Calculated properties

| crystal | space group | functional | result |
|---|---|---|---|
| Mg2IrSn2 | I41/amd, No. 141 | r2SCAN meta-GGA | flat-surface solar absorptance 48 %; −ε1/ε2 at 633 nm 0.00; R(633 nm) 42 %; daylight transmittance at a film thickness of 10 nm 29 %; reflectivity difference ΔR between polarisations at λ = 633 nm 0 points; intermediate-to-maximum principal plasma frequency ratio 1 |
| Ti2PTe2 | R-3m, No. 166 | r2SCAN meta-GGA | flat-surface solar absorptance 54 %; daylight transmittance at a film thickness of 200 nm 0.0 %; intermediate-to-maximum principal plasma frequency ratio 1; R(555 nm) 45 %; −ε1/ε2 at 555 nm 0.00; reflectivity difference ΔR between polarisations at λ = 555 nm 4 points |
| PdGa2 | Fm-3m, No. 225 | r2SCAN meta-GGA | flat-surface solar absorptance 22 %; −ε1/ε2 at 633 nm 1.81; R(633 nm) 79 %; daylight transmittance at a film thickness of 10 nm 41 %; reflectivity difference ΔR between polarisations at λ = 633 nm 0 points; imaginary part of the interband dielectric function averaged over 800–2500 nm 18.7 |
| CaNiCu4 | P-6m2, No. 187 | r2SCAN meta-GGA | flat-surface solar absorptance 34 %; −ε1/ε2 at 633 nm 0.41; R(633 nm) 57 %; daylight transmittance at a film thickness of 10 nm 29 %; reflectivity difference ΔR between polarisations at λ = 633 nm 14 points; intermediate-to-maximum principal plasma frequency ratio 0.94 |
| CuMgS4 | P21/c, No. 14 | r2SCAN meta-GGA | flat-surface solar absorptance 69 %; −ε1/ε2 at 633 nm 0.00; R(633 nm) 9 %; daylight transmittance at a film thickness of 10 nm 86 %; reflectivity difference ΔR between polarisations at λ = 633 nm 4 points; intermediate-to-maximum principal plasma frequency ratio 0.82 |
| SrIn7 | P4/mmm, No. 123 | r2SCAN meta-GGA | flat-surface solar absorptance 15 %; −ε1/ε2 at 532 nm 1.90; R(532 nm) 84 %; daylight transmittance at a film thickness of 10 nm 17 %; reflectivity difference ΔR between polarisations at λ = 532 nm 2 points |
| BaBiPo2Te | P4/nmm, No. 129 | r2SCAN meta-GGA | flat-surface solar absorptance 35 %; −ε1/ε2 at 633 nm 0.84; R(633 nm) 67 %; daylight transmittance at a film thickness of 10 nm 67 % |
| BaGe | Cmcm, No. 63 | r2SCAN meta-GGA | flat-surface solar absorptance 60 %; −ε1/ε2 at 633 nm 0.00; R(633 nm) 40 %; daylight transmittance at a film thickness of 10 nm 33 %; reflectivity difference ΔR between polarisations at λ = 633 nm 8 points; intermediate-to-maximum principal plasma frequency ratio 0.69 |